Simulation summary

We ran r2SCAN on the neutral Cu vacancy (site 1 of 2) in Cu4Ag3 [R3] (28-atom cell) and found that its near-Fermi-level density of states (DOS, window half-width ≈ 0.4 eV) is 0.278 states/eV per atom. When PtMn2Ti [P4/mmm] is calculated with r2SCAN, the near-Fermi-level density of states (DOS, window half-width ≈ 0.4 eV) is 0.912 states/eV per atom and the maximum site-projected spin moment is 3.777 μB.